First-principles data

We ran r2SCAN-D4//PBE0-D3(BJ) on the gas-phase reaction Ga(NMe2) → GaH + MeN=CH2 (remark: not checked against measurements; the saddle lies below the separated products) and found that its one-step enthalpy of the transition state relative to the reactants at 298 K is 144.6 kJ/mol.
We ran CCSD(T)//PBE0-D3(BJ) on the gas-phase reaction ZnH(nPr) → ZnH2 + propene (remark: not checked against measurements) and found that its one-step enthalpy of the transition state relative to the reactants at 298 K is 173.3 kJ/mol.
We ran CCSD(T)//PBE0-D3(BJ) on the gas-phase reaction SiH3(NMe2) → SiH2 + HNMe2 (remark: not checked against measurements) and found that its one-step enthalpy of the transition state relative to the reactants at 298 K is 276.1 kJ/mol.
When the gas-phase reaction GaCl2(OtBu) → GaCl2(OH) + Me2C=CH2 is calculated with PBE0-D3(BJ) (remark: not checked against measurements), the one-step enthalpy of the transition state relative to the reactants at 298 K is 217.2 kJ/mol and the entropy change from reactants to transition state at 298 K and 1 bar, one step is 20 J/(mol K).
We ran PBE0-D3(BJ)//ωB97X-D3(BJ) on the gas-phase formation of PtHCl(CO)2 and SiCl(CH3)3 from PtCl2(CO)2 and SiH(CH3)3 via ligand exchange (remark: not checked against measurements; a far lower saddle may exist) and found that its enthalpic barrier at 298 K from infinitely separated reactants along the singlet reaction path is 82.8 kJ/mol.
We ran PW6B95-D3(BJ)//ωB97X-D3(BJ) on the vapor-phase conversion of SnCl$_4$ and SiH$_2$Cl$_2$ into SnHCl$_3$ and SiHCl$_3$ by exchange of ligands (remark: not checked against measurements) and found that its enthalpic barrier at 298 K from infinitely separated reactants along the singlet reaction path is 119.8 kJ/mol.
When the gas-phase reaction Al(CH3)3 + cyclo[OSiH2OSiH2OSiH2] → Al(OSiH2OSiH2OSiH2CH3)(CH3)2 (second reactant: a molecular model of a siloxane ring of three Si; surface modeled: silica) is calculated with ωB97M-V//ωB97X-D3(BJ) (remark: not checked against measurements), the enthalpic barrier at 298 K from infinitely separated reactants along the singlet reaction path is 22.6 kJ/mol.
We ran PBE0-D3(BJ) on the gas-phase reaction Al(CH3)2Cp → Al(cyclo[CCHCHCHCH])(CH3) + CH4 (remark: the same calculation in ωB97M-V missed its lab check on main-group barriers) and found that its Eyring activation enthalpy at 298 K (single step) is 264.2 kJ/mol and its Eyring activation entropy at 298 K and 1 bar (single step) is -19 J/(mol K).
When the gas-phase reaction Rh(hfac)(C2H4)2 + H2 → RhH(C2H4)2 + Hhfac (hfac: hexafluoroacetylacetonato) is calculated with r2SCAN-D4//PBE0-D3(BJ) (remark: not checked against measurements; the saddle lies below the separated products; oxidative addition wasn't searched), the one-step enthalpic barrier at 298 K, measured from the isolated reactants is 102.5 kJ/mol.
When the gas-phase reaction SiI3OCH(CH3)2 → CH3CHCH2 + SiI3OH is calculated with PBE0-D3(BJ) (remark: the same calculation in ωB97M-V missed its lab check on main-group barriers), the Eyring activation enthalpy at 298 K (single step) is 211.1 kJ/mol and the Eyring activation entropy at 298 K and 1 bar (single step) is 16 J/(mol K).
When the gas-phase proton-transfer reaction CrO$_2$Cl$_2$ + HCOOH → CrO$_2$(HCOO)Cl + HCl is calculated with r2SCAN-D4//ωB97X-D3(BJ) (remark: the same calculation in ωB97M-V missed its lab check on activation energies), the enthalpic barrier at 298 K from infinitely separated reactants along the singlet reaction path is 43.9 kJ/mol.
When the gas-phase reaction Nb(CH3O)5 → Nb(CH3O)3(HCHO) + CH3OH is calculated with r2SCAN+rVV10//PBE0-D3(BJ) (remark: the same calculation in ωB97M-V missed its lab check on main-group barriers; the saddle lies below the separated products), the Eyring activation enthalpy at 298 K (single step) is 162.9 kJ/mol.
When the gas-phase reaction PH2(tBu) + HF → PH(tBu)F + H2 is calculated with PBE0-D3(BJ) (remark: not checked against measurements; the barrier from the reactants' complex may be much higher), the one-step enthalpic barrier at 298 K, measured from the isolated reactants is 230.3 kJ/mol and the activation entropy ΔS‡ at 298 K and 1 bar, elementary step, referenced to the isolated reactants is -133 J/(mol K).
We ran PBE0-D3(BJ)//ωB97M-V on the gas-phase reaction Zr(vinyl)4 → ZrH(vinyl)3 + C2H2 (remark: not checked against measurements; the saddle lies below the separated products) and found that its one-step enthalpy of the transition state relative to the reactants at 298 K is 164.0 kJ/mol.
When the gas-phase reaction HfCp2Cl2 + C6H5OH → Hf(OC6H5)Cp2Cl + HCl (second reactant: a molecular model of a phenolic hydroxyl; surface modeled: an oxidised carbon mask, or a resist) is calculated with ωB97M-V//ωB97X-D3(BJ) (remark: not checked against measurements; the saddle lies below the separated products), the enthalpic barrier at 298 K from infinitely separated reactants along the singlet reaction path is 15.0 kJ/mol.
We ran PBE0-D3(BJ)//ωB97M-V on the gas-phase reaction BH2(nPr) → BH3 + propene (remark: the same calculation in ωB97M-V missed its lab check; the saddle lies below the separated products) and found that its one-step enthalpy of the transition state relative to the reactants at 298 K is 72.3 kJ/mol.
We ran PBE0-D3(BJ) on the gas-phase reaction Ca(iPr-amd)2 + H2O → Ca(OH)(iPr-amd) + HiPr-amd (iPr-amd: N,N'-diisopropylacetamidinato) (remark: not checked against measurements; the saddle lies below the separated products; the reactants first form a complex; the barrier from the reactants' complex may be much higher) and found that its one-step enthalpic barrier at 298 K, measured from the isolated reactants is -74.4 kJ/mol and its activation entropy ΔS‡ at 298 K and 1 bar, elementary step, referenced to the isolated reactants is -174 J/(mol K).
When the gas-phase reaction Sc(MeCp)3 → Sc(cyclo[C(CH2)CHCHCHCH])(MeCp) + cyclo[C(CH3)CHCH2CHCH] is calculated with ωB97M(2)//PBE0-D3(BJ) (remark: the same calculation in ωB97M-V missed its lab check on main-group barriers; the saddle lies below the separated products; a bond opens before this saddle, over an unknown barrier), the Eyring activation enthalpy at 298 K (single step) is 183.3 kJ/mol.
When the gas-phase reaction Zn(NEt2)2 + H2S → Zn(NEt2)(SH) + HNEt2 is calculated with PBE0-D3(BJ) (remark: not checked against measurements; the reactants first form a complex; the barrier from the reactants' complex may be much higher), the one-step enthalpic barrier at 298 K, measured from the isolated reactants is -15.3 kJ/mol and the activation entropy ΔS‡ at 298 K and 1 bar, elementary step, referenced to the isolated reactants is -149 J/(mol K).
We ran CCSD(T)//PBE0-D3(BJ) on the gas-phase reaction Rh(iPr-amd)(CO)2 + H2 → RhH(CO)2 + HiPr-amd (iPr-amd: N,N'-diisopropylacetamidinato) (remark: not checked against measurements; the saddle lies below the separated products; oxidative addition wasn't searched) and found that its one-step enthalpic barrier at 298 K, measured from the isolated reactants is 87.3 kJ/mol.
We ran PBE0-D3(BJ) on the gas-phase reaction LaH3 + NH3 → LaH2(NH2) + H2 (remark: not checked against measurements; the reactants first form a complex; the barrier from the reactants' complex may be much higher) and found that its one-step enthalpic barrier at 298 K, measured from the isolated reactants is -70.9 kJ/mol and its activation entropy ΔS‡ at 298 K and 1 bar, elementary step, referenced to the isolated reactants is -136 J/(mol K).
We ran PBE0-D3(BJ)//ωB97X-D3(BJ) on the gas-phase protolysis TaI5 + CH3OH → Ta(CH3O)I4 + HI (remark: the same calculation in ωB97M-V missed its lab check on activation energies) and found that its enthalpic barrier at 298 K from infinitely separated reactants along the singlet reaction path is -6.1 kJ/mol.
We ran CCSD(T)//PBE0-D3(BJ) on the gas-phase reaction SeBr2 + NH3 → SeBr(NH2) + HBr (remark: not checked against measurements; the barrier from the reactants' complex may be much higher) and found that its one-step enthalpic barrier at 298 K, measured from the isolated reactants is 29.5 kJ/mol.
When the gas-phase reaction Al(C2H5)2(CH3) → AlH(C2H5)(CH3) + C2H4 is calculated with r2SCAN+rVV10//PBE0-D3(BJ) (remark: the same calculation in ωB97M-V missed its lab check on main-group barriers; the saddle lies below the separated products), the Eyring activation enthalpy at 298 K (single step) is 107.7 kJ/mol.